{"formula": "Si(100)-(2×1), with one OH and one H on each dimer, and every OH on the same side of the row, after replacing 3.4 OH per nm² by Cl", "case": "reaction OH(surface) + HCl(g) → Cl(surface) + H2O(g), 1.18 nm² cell", "xc": "HSE06//r2SCAN+rVV10", "remark": "r2SCAN+rVV10 missed its lab check on metals", "mean reaction energy (from zero up to this coverage) [eV]": -0.18, "mean reaction energy (from 2.5 per nm² up to this coverage) [eV]": -0.17}
{"formula": "initially bare Ag(100), after adsorbing 3.0 Cl per nm²", "case": "reaction HCl(g) → Cl(surface) + 1/2 H2(g), 1.33 nm² cell", "xc": "r2SCAN+rVV10", "remark": "this method missed its lab check", "mean reaction energy (from zero up to this coverage) [eV]": -1.22}
{"formula": "initially bare Cu(111), after adsorbing 27.3 O per nm²", "case": "reaction O(g) → O(surface), 0.66 nm² cell", "xc": "RPBE//r2SCAN+rVV10", "remark": "r2SCAN+rVV10 missed its lab check; a rebuilt layer, which a real surface needn't reach", "mean reaction energy (from zero up to this coverage) [eV]": -3.77}
{"formula": "β-Si3N4(0001) terminated by 6.0 OH and 6.0 NH per nm², after substitution of 0.7 OH per nm² by F", "case": "reaction OH(surface) + 1/2 F2(g) → F(surface) + 1/2 O2(g) + 1/2 H2(g), periodic surface cell, 1.50 nm² in area", "xc": "HSE06//r2SCAN+rVV10", "remark": "not checked against measurements; the starting surface has a lower form", "mean reaction energy (from zero up to this coverage) [eV]": -0.65}
{"formula": "initially clean, siloxane-capped alpha-quartz SiO2(0001) after adsorption of 0.7 × 10¹⁴ HCl molecules/cm²", "case": "reaction HCl(g) → HCl(surface, split or whole), periodic surface cell, 1.44 nm² in area", "xc": "r2SCAN+rVV10", "remark": "not checked against measurements; a rebuilt layer, which a real surface needn't reach", "mean reaction energy (from zero up to this coverage) [eV]": -0.85}
{"formula": "hydroxylated α-phase Al2O3(0001) with 15.3 bridging OH per nm², after replacing 0.7 OH per nm² with Cl", "case": "reaction OH(surface) + 1/2 Cl2(g) → Cl(surface) + 1/2 O2(g) + 1/2 H2(g), periodic surface cell, 1.37 nm² in area", "xc": "rev-vdW-DF2//r2SCAN+rVV10", "remark": "not checked against measurements", "mean reaction energy (from zero up to this coverage) [eV]": 1.88}
{"formula": "wurtzite ZnO(0001) hydroxylated with 5.6 bridging OH per nm², after substitution of 5.5 OH per nm² by Br", "case": "reaction OH(surface) + 1/2 Br2(g) → Br(surface) + 1/2 O2(g) + 1/2 H2(g), periodic surface cell, 1.08 nm² in area", "xc": "r2SCAN+rVV10", "remark": "not checked against measurements; the polar slab has an unscreened field", "mean reaction energy (from zero up to this coverage) [eV]": 0.83}
{"formula": "Br-covered Ru(0001) at a coverage of 1.3 Br atoms/nm², starting from the clean surface", "case": "reaction Br(g) → Br(surface), periodic surface cell, 0.76 nm² in area", "xc": "RPBE//r2SCAN+rVV10", "remark": "r2SCAN+rVV10 missed its lab check", "mean reaction energy (from zero up to this coverage) [eV]": -3.05}